GGA-PBE run on Cd2B2O5 (P-1), +1.5% biaxial strain in the (010) plane, other dimensions held finished: CBM effective mass = 0.43 m0
PET-MAD-S 1.6 (machine-learned potential) run on BaZrSb6 (C2/m), -2.4% (001) biaxial strain finished: cell volume per atom = 31.1 Å^3/atom
LDA run on Cd3ZnTe2Se2 (Cmm2) finished: CBM effective mass = 0.05 m0
GGA-PBE run on ordered Nb3In0.5Ga0.5 (Pm-3), constrained to the Nb6InSn lattice finished: DOS within ~0.2 eV of E_F = 1.518 states/eV per atom
GGA-PBE run on HfNi2Si2 (I4/mmm) finished: cell volume per atom = 13.6 Å^3/atom
PET-OMat-S (machine-learned potential) run on ordered AlAs0.5Sb0.5 (R3m) finished: shear modulus (VRH average) = 32.38 GPa, VRH Young's modulus = 81.67 GPa, C11 = 104.5 GPa, C12 = 34.50 GPa, C13 = 29.91 GPa, C33 = 114.9 GPa
GFN1-xTB (tight binding) run on ordered In0.5Ga0.5N (P3m1) finished: cell volume per atom = 15.0 Å^3/atom
revPBE run on PtCu3 (Pm-3m), pressurized to 2.5 GPa (remark: doubtful) finished: DOS within ~0.2 eV of E_F = 0.417 states/eV per atom, average electron speed at the Fermi level = 5.635 10⁵ m/s